Calculated properties

1. rhombohedral Sr3ScIrO6 [#167]: r2SCAN frequency of the most intense IR-active phonon 394 1/cm, intensity of the strongest infrared line 1897 km/mol, total IR intensity 6936 km/mol, frequency of the highest polar LO mode 638 1/cm